Computed values

Calculations on the gas-phase dissociation Ta(OMe)2⁻ → Ta(OMe)⁻ + OCH3 with ωB97M-V//ωB97X-D3(BJ) (remark: not checked against measurements; a ground state's spin is unsure) yield a dissociation energy at 0 K of 5.43 eV.
Calculations on N<sub>2</sub>⁺ formation by elimination of neutral Ru(CO) from gas-phase Ru(CO)(N<sub>2</sub>)⁺ with ωB97M-V//ωB97X-D3(BJ) (remark: not checked against measurements; unsure, as CCSD(T) disagrees) yield a dissociation energy at 0 K of 9.46 eV.
With ωB97M-V//ωB97X-D3(BJ), we obtain for gas-phase cleavage of the parent ion AlBrI<sub>2</sub>⁺ into the fragment ion AlBrI⁺ and atomic I (remark: not checked against measurements) a dissociation energy at 0 K of 1.14 eV.
With ωB97M-V//ωB97X-D3(BJ), we obtain for the gas-phase dissociation Rh(CO)(CNMe)⁻ → Rh(CO) + CNMe⁻ (as loosely held pieces) (CNMe: methyl isocyanide) (remark: not checked against measurements; unsure, as CCSD(T) disagrees) a dissociation energy at 0 K of 2.91 eV.
With ωB97M-V//ωB97X-D3(BJ), we obtain for the gas-phase dissociation Mo(iPrCp)2H2⁺ → Mo(iPrCp)2H⁺ (rearranged) + H (remark: not checked against measurements; a ground state's spin is unsure) a dissociation energy at 0 K of 2.65 eV.
Calculations on the gas-phase dissociation Ta(iPr)Cl4⁻ → TaCl4⁻ + iPr with ωB97M-V//ωB97X-D3(BJ) (remark: not checked against measurements; a ground state's spin is unsure) yield a dissociation energy at 0 K of 2.38 eV.
Calculations on the gas-phase dissociation Si(OH)(OMe)3⁺ → Si(OH)(OMe)2⁺ + OCH3 with ωB97M-V//ωB97X-D3(BJ) (remark: not checked against measurements) yield a dissociation energy at 0 K of 1.80 eV.
With ωB97M-V//ωB97X-D3(BJ), we obtain for the gas-phase dissociation iPr-fmd⁻ → (CH3)2CHNCNCH(CH3)2 + H⁻ (parent molecule: the neutral radical of the N,N'-diisopropylformamidinato ligand) (remark: not checked against measurements) a dissociation energy at 0 K of 2.66 eV.
With ωB97M-V//ωB97X-D3(BJ), we obtain for the splitting of gaseous BaF⁻ into a neutral barium atom and a singly charged fluorine anion (remark: not checked against measurements) a dissociation energy at 0 K of 3.32 eV.
Calculations on the F⁻ + TeH dissociation channel of isolated TeHF⁻ with ωB97M-V//ωB97X-D3(BJ) (remark: not checked against measurements) yield a dissociation energy at 0 K of 1.20 eV.
With ωB97M-V//ωB97X-D3(BJ), we obtain for the gas-phase dissociation IrMeCl⁻ (rearranged) → IrCl⁻ + CH3 (remark: not checked against measurements; unsure, as CCSD(T) disagrees; includes a large, rough spin-orbit shift; a ground state's spin is unsure) a dissociation energy at 0 K of 3.08 eV.
Calculations on the gas-phase dissociation TiCpF2⁻ → TiF2⁻ + Cp with ωB97M-V//ωB97X-D3(BJ) (remark: not checked against measurements; a ground state's spin is unsure) yield a dissociation energy at 0 K of 3.64 eV.
With ωB97M-V//ωB97X-D3(BJ), we obtain for the gas-phase dissociation InMe2(OMe)⁻ → InMe(OMe)⁻ + CH3 (remark: not checked against measurements) a dissociation energy at 0 K of 1.43 eV.
With ωB97M-V//ωB97X-D3(BJ), we obtain for the Br⁻ + MoClBr dissociation channel of isolated MoClBr<sub>2</sub>⁻ (remark: not checked against measurements) a dissociation energy at 0 K of 2.67 eV.
Calculations on the gas-phase dissociation ZrH3(SH)⁺ (rearranged) → ZrH3⁺ + SH with ωB97M-V//ωB97X-D3(BJ) (remark: not checked against measurements) yield a dissociation energy at 0 K of 3.31 eV.
Calculations on the gas-phase dissociation ZrHF3⁺ → ZrHF2⁺ + F with ωB97M-V//ωB97X-D3(BJ) (remark: not checked against measurements) yield a dissociation energy at 0 K of 3.72 eV.
With ωB97M-V//ωB97X-D3(BJ), we obtain for the gas-phase dissociation InMe(iBu)⁺ → InMe⁺ + iBu (remark: not checked against measurements) a dissociation energy at 0 K of 2.84 eV.
With ωB97M-V//ωB97X-D3(BJ), we obtain for the gas-phase dissociation ScMe2(OH)⁺ → ScMe2 + OH⁺ (remark: not checked against measurements) a dissociation energy at 0 K of 10.34 eV.
Calculations on the gas-phase dissociation CoCl2(py)⁺ → CoCl2 + pyridine⁺ (py: pyridine) with ωB97M-V//ωB97X-D3(BJ) (remark: not checked against measurements) yield a dissociation energy at 0 K of 1.51 eV.
With ωB97M-V//ωB97X-D3(BJ), we obtain for the gas-phase dissociation NbMe3⁻ → NbMe2⁻ + CH3 (remark: not checked against measurements; a ground state's spin is unsure) a dissociation energy at 0 K of 2.92 eV.
With ωB97M-V//ωB97X-D3(BJ), we obtain for the gas-phase dissociation PCl2(NEtMe)⁺ → PCl2 + NEtMe⁺ (rearranged) (remark: not checked against measurements; the ion is at best metastable) a dissociation energy at 0 K of -0.24 eV.
Calculations on the gas-phase dissociation ZrCl4(NHMe2)⁺ (in loosely held pieces) → ZrCl3(NHMe2)⁺ + Cl with ωB97M-V//ωB97X-D3(BJ) (remark: not checked against measurements) yield a dissociation energy at 0 K of 1.76 eV.
With ωB97M-V//ωB97X-D3(BJ), we obtain for the gas-phase dissociation SiF(NCO)⁺ → Si(NCO) + F⁺ (remark: not checked against measurements) a dissociation energy at 0 K of 14.00 eV.
With ωB97M-V//ωB97X-D3(BJ), we obtain for the gas-phase dissociation InMe2(Me-amd)⁺ → InMe2⁺ + Me-amd (Me-amd: N,N'-dimethylacetamidinato) (remark: not checked against measurements) a dissociation energy at 0 K of 2.30 eV.
With ωB97M-V//ωB97X-D3(BJ), we obtain for the gas-phase dissociation InCl2(NMe2)⁻ → InCl2 + NMe2⁻ (remark: not checked against measurements) a dissociation energy at 0 K of 3.72 eV.
Calculations on the gas-phase dissociation AlMe2(NiPr2)⁺ → AlMe2⁺ + NiPr2 with ωB97M-V//ωB97X-D3(BJ) (remark: not checked against measurements) yield a dissociation energy at 0 K of 2.84 eV.
Calculations on the gas-phase dissociation RhCp(CO)(CNMe)⁺ → Rh(CO)(CNMe)⁺ + Cp (CNMe: methyl isocyanide) with ωB97M-V//ωB97X-D3(BJ) (remark: not checked against measurements; a ground state's spin is unsure) yield a dissociation energy at 0 K of 3.80 eV.
Calculations on the gas-phase dissociation As(CF3)3⁺ → As(CF3)2⁺ (rearranged) + CF3 with ωB97M-V//ωB97X-D3(BJ) (remark: not checked against measurements) yield a dissociation energy at 0 K of 1.13 eV.
With ωB97M-V//ωB97X-D3(BJ), we obtain for the gas-phase dissociation AlHMeCl⁺ → AlHMe⁺ + Cl (remark: not checked against measurements) a dissociation energy at 0 K of 1.90 eV.
Calculations on the F⁻ + ZrF<sub>2</sub>Cl dissociation channel of isolated ZrF<sub>3</sub>Cl⁻ with ωB97M-V//ωB97X-D3(BJ) (remark: not checked against measurements) yield a dissociation energy at 0 K of 4.16 eV.
Calculations on the gas-phase dissociation FeCl(CO)3⁺ → FeCl(CO)2 + CO⁺ with ωB97M-V//ωB97X-D3(BJ) (remark: not checked against measurements; far from the other functionals; a ground state's spin is unsure) yield a dissociation energy at 0 K of 7.31 eV.
With ωB97M-V//ωB97X-D3(BJ), we obtain for the gas-phase dissociation Rh(allyl)(CO)3⁻ (rearranged) → Rh(CO)3 + allyl⁻ (remark: not checked against measurements) a dissociation energy at 0 K of 2.36 eV.